Computed values

Al2 Mg2 S3 Te2 (P-3m1) (-2.4% (0001) biaxial strain) was studied in rVV10, where its strain energy per atom equals 10.10 meV/atom and its avg. in-plane stress (+ = tension) equals -2.841 GPa.

Within GFN1-xTB (tight binding), AlB4N5 (I-4) (+3% biaxial strain in the (001) plane) is found to have a strain energy per atom of 20.85 meV/atom and an avg. in-plane stress (+ = tension) of 15.54 GPa.

Ca1 In2 O4 (Fd-3m) (-3.6% (001) biaxial strain) was studied in r2SCAN+rVV10, where its strain energy per atom equals 13.46 meV/atom and its avg. in-plane stress (+ = tension) equals -4.396 GPa.

Within EAM (force field), Pt2Pd3 (I4/mmm) (+1.5% biaxial strain in the (110) plane) is found to have a strain energy per atom of 3.772 meV/atom and an avg. in-plane stress (+ = tension) of 2.601 GPa.

Ga2CS (I-42d) (-2.4% biaxial strain in the (100) plane) was studied in PBEsol+D3(BJ), where its strain energy per atom equals 10.78 meV/atom and its avg. in-plane stress (+ = tension) equals -4.779 GPa.

SnGe5 (Imm2) (+4.5% biaxial strain in the (010) plane, other dimensions held) was studied in HSEsol, where its strain energy per atom equals 47.92 meV/atom and its avg. in-plane stress (+ = tension) equals 6.376 GPa.

wurtzite ZnTe (+2.25% [1-100]/[11-20] shear strain) was studied in SCAN+rVV10, where its strain energy per atom equals 0.941 meV/atom and its shear stress equals 0.565 GPa.

Within r2SCAN+D4, Br1 Cl1 H2 K4 (P2/m) (+3% (001) biaxial strain, out-of-plane dimension fixed) is found to have a strain energy per atom of 5.034 meV/atom and an avg. in-plane stress (+ = tension) of 0.869 GPa.